Calculated properties

He_{i} migration in ordered Hf0.5Zr0.5O2 [Pc] (an ordered alloy, path: the lowest for long-range travel within one plane, charge 0) was studied in HSE06 (remark: a rival form or path lies close; not checked against measurements), where its activation volume for migration (positive when the barrier increases with pressure) equals -1.7 Å³, its rate of change of the diffusion barrier with equibiaxial tensile strain in the (001) plane equals 118 meV/% and its strain coefficient of the migration energy under uniaxial tension along [100] equals 0 meV/%.
Within PBEsol, S_{i} migration in α-Al2O3 (path: the lowest for long-range travel, charge -2) (remark: a rival form or path lies close; not checked against measurements) is found to have an activation volume for migration (positive when the barrier increases with pressure) of -1.7 Å³, a rate of change of the diffusion barrier with equibiaxial tensile strain in the (001) plane of 65 meV/%, a lower limit over orientations of the slope of hopping barrier versus tensile strain, uniaxial loading along [100] of -34 meV/% and a max. dE_m/dε over orientations (uniaxial stress ∥ [100], tensile ε > 0) of 110 meV/%.